HfTiTe4 [C2/m]; PET-OMat-S (machine-learned potential) (remark: doubtful: it includes the strain energy of another functional's geometry); energy relative to the P2/m order: -1.083 meV/atom
LiYI$_4$ [P2$_1$/m]; TM (remark: doubtful: it includes the strain energy of another functional's geometry); energy relative to the P2/m order: 75.93 meV/atom
MgPbSn2Te4 [Imma], Imma order with 62% unlike pairs; GAM; energy relative to the P2/m order: 1.003 meV/atom
ZrPtS$_4$ [P2/c]; DFT-LDA (remark: doubtful: it includes the strain energy of another functional's geometry); energy relative to the P2/m order: -13.41 meV/atom